Sr3Ni2Sn4 (space group No. 12) / r²SCAN / closest Ni–Sn contact distance 2.52 angstrom / closest Sr–Ni contact distance 3.37 angstrom / closest Sr–Sn contact distance 3.39 angstrom
MgCr2O6 (space group No. 38) / r2SCAN+U / closest Cr–O contact distance 1.55 angstrom / closest Mg–O contact distance 1.99 angstrom
Mn2Co2IrPdAl2 (space group No. 115) / r²SCAN / closest Co–Al contact distance 2.55 angstrom / closest Mn–Co contact distance 2.55 angstrom / closest Mn–Ir contact distance 2.55 angstrom / closest Pd–Al contact distance 2.57 angstrom
C18H12CrF6 (space group No. 2) / r2SCAN+rVV10 / closest C–H contact distance 1.08 angstrom / closest C–F contact distance 1.33 angstrom / closest Cr–C contact distance 2.13 angstrom
SrCa2Ga (space group No. 63) / r²SCAN / closest Ca–Ga contact distance 3.07 angstrom / closest Sr–Ga contact distance 3.30 angstrom
C12H14N2O4S (space group No. 7) / r2SCAN+rVV10 / closest H–O contact distance 1.01 angstrom / closest H–N contact distance 1.02 angstrom / closest C–H contact distance 1.08 angstrom / closest C–O contact distance 1.22 angstrom / closest C–N contact distance 1.32 angstrom / shortest C–C bond length 1.37 angstrom
Cr4GeC2S (space group P-6m2) / r²SCAN / closest Cr–C contact distance 2.03 angstrom / closest Cr–S contact distance 2.43 angstrom / closest Cr–Ge contact distance 2.69 angstrom
VCoRh2 (space group No. 123) / r²SCAN / closest Co–Rh contact distance 2.61 angstrom / closest V–Rh contact distance 2.61 angstrom
RhCuSn4 (space group No. 141) / r²SCAN / closest Cu–Sn contact distance 2.75 angstrom / closest Rh–Sn contact distance 2.76 angstrom
CsCu2TcI8 (space group C2/m) / r2SCAN+U+rVV10 / closest Cu–I contact distance 2.54 angstrom / closest Tc–I contact distance 2.72 angstrom / closest Cs–I contact distance 3.86 angstrom
RhGa5 (space group No. 63) / r²SCAN / closest Rh–Ga contact distance 2.52 angstrom / shortest Ga–Ga bond length 2.56 angstrom
Ba3Mg7Pt4 (space group No. 12) / r²SCAN / closest Mg–Pt contact distance 2.69 angstrom / closest Ba–Pt contact distance 3.23 angstrom